Simulation summary

## Lu4Hf3O12 (space group P-1), (010) slab, thickness t = 12.1 Å
PBEsol results
conduction band minimum below the vacuum level: 2.42 eV

## MgCd4Se5 (space group I-4), (100) surface, 14.4 Å film
BEEF-vdW results
conduction band minimum below the vacuum level: 5.09 eV